Calculations on Y2MnNiCo2 [Pmma] (1 + 1 superlattice) with RPBE yield a computed band gap of 0.00 eV. With PBE+D3(BJ), we obtain for a two-dimensional crystal of Bi1 Sc1 Se2 Te1 a lattice constant a of 4.041 Å, a mean distance to the nearest neighbour of 2.831 Å and a height between the outermost atoms of 6.853 Å. With revTPSS, we obtain for Pb4GeCSn2 [P-4m2] (1 + 1 superlattice) a computed band gap of 0.00 eV. Calculations on K2 Pt1 S2 [Immm] with DFT (LDA) (remark: doubtful) yield a hole mass (harmonic mean over directions) of 1.311 m_e.